one Ti atom adsorbed on clean p(2×2)-reconstructed Si(100) with asymmetric dimers, unreacted with the surface; r²SCAN+rVV10 (remark: this method missed its lab check); E_bind vs. free atom (> 0 if bound) 5.09 eV